[rev-vdW-DF2] amorphous SiO2 with 4.1 OH per nm², band of the symmetric Si-O stretch of O bonded to C and Si (mixed with the skeletal bend at Si bonded to C and three O; one mode per cell) at the reacting site after the step O-H* + SiPh(OMe)3 → O-SiPh(OMe)2* + MeOH, 1.5 nm² cell (remark: such values missed their lab check in r2SCAN+rVV10; one small patch, and a learned potential made the glass; the product may have lower forms): harmonic wavenumber = 755 cm-1
[r2SCAN+rVV10] clean Si(001)-2×1, band of the scissor of BH2 bonded to Si (one mode per cell) at the reacting site after the step BH3(g) → BH2* + H* (at the two atoms of one dimer (bare Si and bare Si)), 2.4 nm² cell (remark: the product may have lower forms): harmonic wavenumber = 1103 cm-1, harmonic wavenumber with D in place of H = 848 cm-1
[rev-vdW-DF2] NH2/NH-terminated β-Si3N4(0001) (6.0 NH2 nm⁻², 6.0 NH nm⁻²), band of the symmetric N-H stretch of weakly hydrogen-bonded NH2 bonded to Si (one mode per cell) at the reacting site after the step N-H* + SiMe3Cl → N-SiMe3* + HCl, A_cell = 1.5 nm² (remark: such values missed their lab check in r2SCAN+rVV10; the product may have lower forms): harmonic wavenumber = 3409 cm-1
[ωB97X-D3(BJ)] gaseous AlOCl2⁻, singlet, anion of: dichlorooxoaluminium: harmonic wavenumber (mode 1 of 6 in ascending order) = 162 cm-1, harmonic wavenumber (mode 2 of 6 in ascending order) = 220 cm-1, harmonic wavenumber (mode 3 of 6 in ascending order) = 258 cm-1, harmonic wavenumber (mode 4 of 6 in ascending order) = 403 cm-1, harmonic wavenumber (mode 5 of 6 in ascending order) = 484 cm-1, harmonic wavenumber (mode 6 of 6 in ascending order) = 1052 cm-1